Computed values

1. Si3H8* → SiH3SiHSiH3* + H* on the Si-terminated TaSi2(10-12) surface with 7.9 CH3O/nm² preadsorbed, simulation cell of 1.53 nm² in the surface plane: r²SCAN+rVV10//rev-vdW-DF2 (remark: the same calculation in rev-vdW-DF2 missed its lab check on clean surfaces' barriers; the surface itself rearranges; the layer rearranges into a lower form than its reference; an adsorbed state may be short-lived; it may split as it lands; the layer has a lower arrangement that the search missed; counts from the reactant's rearranged layer; the top may be too high, as its layer is in a higher form than the reactant's; the search may have missed a lower arrangement of the layer; may include a further rebuilding of the surface; getting through the layer probably has a higher barrier; only an estimate, as no saddle converged; further bonds break past the saddle) transition-state energy relative to the adsorbed reactant 1.44 eV
2. aluminum nitride in #186, interstitial Li at the threading screw (c-type) dislocation, Burgers vector b = [0001], ξ ∥ [0001], most stable core structure found, defect spacing of 10.0 Å along the dislocation line: dielectric-dependent r²SCAN hybrid on r²SCAN geometries (remark: the same calculation in r2SCAN missed its lab check in Si; the core shifts or is rebuilt, so it depends on the defects' spacing) defect–dislocation binding energy for q = +1, positive for attraction 2.94 eV
3. a-Al2O3 with OH coverage of 7.2 nm⁻², C atom (bonded to 3 H and C; 2.3 Å above the adsorbate-free surface's top heavy atom) of intact adsorbed Hf(NEtMe)4, adsorbate coverage of 0.45 per nm²: PBEsol ΔSCF on r²SCAN+rVV10 geometries (remark: its lab check passed, but had no case like this; one small patch, and a learned potential made the glass; the surface is metastable, as it has a lower form; at best metastable, as a reacted form is lower) C 1s core-level binding energy (CLBE, from the surface's pre-adsorption vacuum level, aligned to one measured peak) 289.64 eV
4. Fd-3m Ge_(1−x)Se_x with x = 1.56% (6.8×10²⁰ substitutional Se atoms per cm³), periodically doped with neutral impurities, r2SCAN cell parameters from before doping, excluding SOC, CB edge read at the L point: HSE06 on r²SCAN geometries (remark: not checked against measurements; its carriers are neither clearly free nor bound; the conduction band edge is ill-defined) energy of the lowest split conduction-band-edge level in the doped crystal relative to the undoped edge -0.801 eV, spectral weight carried by the lowest level arising from the conduction-band-edge splitting 13 %, change in energy on doping of the second-lowest level arising from the conduction band edge splitting -0.048 eV, spectral weight of the second-lowest level formed by splitting of the conduction band edge Ec 74 %
5. the aqueous cleavage of the Ge-Si bond of Ge(OH)3-SiH3 (a cluster model of SiGe) by water (helped by H3PO4), 3 further explicit waters, etchant at 1 mol/L, direct path with no adduct: r²SCAN-D4/SMD//B3LYP-D4 (remark: this method missed its lab check) free energy of the pre-reaction complex with respect to the isolated reactants at 25 °C 10.2 kJ/mol, G_rel of the TS (Ge–O formation + Ge–Si scission + 3 H transfers, 25 °C, zero at isolated reactants) 170.1 kJ/mol, ΔG(separated reactants → product complex) at 25 °C -5.8 kJ/mol
6. cubic lanthanum oxide in #206, Cl_i: r²SCAN with HSE06 band edges (remark: a lower state may be missing; a further charge may be stable) maximum stable charge state 1 e
7. the reaction Ru(acac)2(CO)2* → Ru(CH3C(O)CHC(CH2)O)(acac)(CO)2* + H* on Ru(0001) precovered with 3.8 NH per nm², 1.59 nm² cell, acac: acetylacetonate: harmonic transition-state theory on optB88-vdW//rev-vdW-DF2 (remark: the same calculation in rev-vdW-DF2 missed its lab check on clean surfaces' barriers; any barrier to entering the layer is left out; may be too fast, as any rise to the separated fragments isn't counted) log10(reaction probability per collision from the gas) at 300 °C, site blocking by the layer ignored 0.0
8. gaseous Zr(OMe)4(NH3), name: amminetetramethoxozirconium: G0W0@ωB97X-D3(BJ)//ωB97X-D3(BJ) (remark: not checked against measurements) binding energy of occupied level 13 counted down from the HOMO, degenerate levels counted once 21.3 eV, binding energy of occupied level 14 counted down from the HOMO, degenerate levels counted once 28.4 eV, binding energy of occupied level 15 counted down from the HOMO, degenerate levels counted once 29.1 eV, binding energy of occupied level 16 counted down from the HOMO, degenerate levels counted once 29.6 eV, binding energy of occupied level 17 counted down from the HOMO, degenerate levels counted once 36.6 eV